TaTi3O8 (#148) / PBEsol / wavenumber of the lowest-lying optical phonon at the Brillouin zone centre (negative if imaginary): -167.0 1/cm
BeCu3Te4 (#215) / PBEsol / wavenumber of the lowest-lying optical phonon at the Brillouin zone centre (negative if imaginary): 63.27 1/cm
Nb3Ru2Mo3 (#71) / MACE-MPA-0 (machine-learned potential) / wavenumber of the lowest-lying optical phonon at the Brillouin zone centre (negative if imaginary): 60.80 1/cm
NaBa2O6Cl (Fm-3m) / PBEsol / wavenumber of the lowest-lying optical phonon at the Brillouin zone centre (negative if imaginary): 122.5 1/cm / refractive index difference ne − no: 0.000
V2WRe2 (#166) / PET-OMat-S (machine-learned potential) / wavenumber of the lowest-lying optical phonon at the Brillouin zone centre (negative if imaginary): 160.1 1/cm
Au5Ag4Bi (P3m1) / PET-OMAD-S (machine-learned potential) / wavenumber of the lowest-lying optical phonon at the Brillouin zone centre (negative if imaginary): 14.96 1/cm
Pt7Ge (#225) / PET-OMat-S (machine-learned potential) / wavenumber of the lowest-lying optical phonon at the Brillouin zone centre (negative if imaginary): -28.55 1/cm
SrRh6Sn3Bi (#187) / PET-OMAD-S (machine-learned potential) / wavenumber of the lowest-lying optical phonon at the Brillouin zone centre (negative if imaginary): 61.93 1/cm
HfSeCl2 (#160) / PBEsol / wavenumber of the lowest-lying optical phonon at the Brillouin zone centre (negative if imaginary): 107.8 1/cm / relative permittivity εr (electronic contribution, averaged over directions): 11.54 / long-wavelength index of refraction (isotropic average): 3.397
K2CaSnSe4 (P2/m) / PET-MAD-S 1.6 (machine-learned potential) / wavenumber of the lowest-lying optical phonon at the Brillouin zone centre (negative if imaginary): 57.51 1/cm
RuNiPtTi (#216) / MACE-MPA-0 (machine-learned potential) / wavenumber of the lowest-lying optical phonon at the Brillouin zone centre (negative if imaginary): 89.48 1/cm
YScGe2O7 (#5) / PBEsol / wavenumber of the lowest-lying optical phonon at the Brillouin zone centre (negative if imaginary): 80.64 1/cm
CdSiH6 (#148) / PBEsol / wavenumber of the lowest-lying optical phonon at the Brillouin zone centre (negative if imaginary): 153.1 1/cm
Li2SnSTe2 (#156) / r2SCAN / wavenumber of the lowest-lying optical phonon at the Brillouin zone centre (negative if imaginary): 32.95 1/cm
CsSc5S8 (#12) / MACE-MPA-0 (machine-learned potential) / wavenumber of the lowest-lying optical phonon at the Brillouin zone centre (negative if imaginary): 39.96 1/cm
D022 titanium trialuminide / PBEsol / wavenumber of the lowest-lying optical phonon at the Brillouin zone centre (negative if imaginary): 202.9 1/cm
AlB2NSb2 (#156) / PBEsol / wavenumber of the lowest-lying optical phonon at the Brillouin zone centre (negative if imaginary): 57.93 1/cm
NaBeAs (P63/mmc), +1% biaxial strain in the (10-10) plane / r2SCAN / wavenumber of the lowest-lying optical phonon at the Brillouin zone centre (negative if imaginary): 64.98 1/cm / relative permittivity εr (electronic contribution, averaged over directions): 7.051 / long-wavelength index of refraction (isotropic average): 2.655
WCo4Al (#216) / MACE-MPA-0 (machine-learned potential) / wavenumber of the lowest-lying optical phonon at the Brillouin zone centre (negative if imaginary): -46.70 1/cm
CrTe2F (#166) / PET-OMat-S (machine-learned potential) / wavenumber of the lowest-lying optical phonon at the Brillouin zone centre (negative if imaginary): -260.2 1/cm
silver gallate (AgGaO2) (#156) / MACE-MPA-0 (machine-learned potential) / wavenumber of the lowest-lying optical phonon at the Brillouin zone centre (negative if imaginary): -35.96 1/cm
TiMoNiCo5 (#25) / EAM (force field) / wavenumber of the lowest-lying optical phonon at the Brillouin zone centre (negative if imaginary): 125.5 1/cm
SrHgSn2 (#63) / PET-MAD-S 1.6 (machine-learned potential) / wavenumber of the lowest-lying optical phonon at the Brillouin zone centre (negative if imaginary): -32.99 1/cm
TaNbAs2 (#44) / LDA / wavenumber of the lowest-lying optical phonon at the Brillouin zone centre (negative if imaginary): 135.1 1/cm
C2H4P4 (#9), P = 3 GPa / r2SCAN+D3(BJ) / wavenumber of the lowest-lying optical phonon at the Brillouin zone centre (negative if imaginary): 50.21 1/cm
Ti5NbCu6 (#71) / PBEsol / wavenumber of the lowest-lying optical phonon at the Brillouin zone centre (negative if imaginary): -28.89 1/cm
Sr3Cd2SnGe (Imm2) / PET-OMat-S (machine-learned potential) / wavenumber of the lowest-lying optical phonon at the Brillouin zone centre (negative if imaginary): 36.85 1/cm
Mg3LaHf2 (#123) / PBEsol / wavenumber of the lowest-lying optical phonon at the Brillouin zone centre (negative if imaginary): 57.37 1/cm
Ti4Mo3 (#139) / PET-OMat-S (machine-learned potential) / wavenumber of the lowest-lying optical phonon at the Brillouin zone centre (negative if imaginary): 42.56 1/cm
Ni9AlSn2 (#123) / MACE-MPA-0 (machine-learned potential) / wavenumber of the lowest-lying optical phonon at the Brillouin zone centre (negative if imaginary): 90.13 1/cm
Sr2AuSn (#38) / MACE-MPA-0 (machine-learned potential) (remark: doubtful: it relaxed to a cell whose proportions differ from the given one's by over 8%) / wavenumber of the lowest-lying optical phonon at the Brillouin zone centre (negative if imaginary): 52.98 1/cm
Zr2S3Se (#42) / rVV10 / wavenumber of the lowest-lying optical phonon at the Brillouin zone centre (negative if imaginary): 56.31 1/cm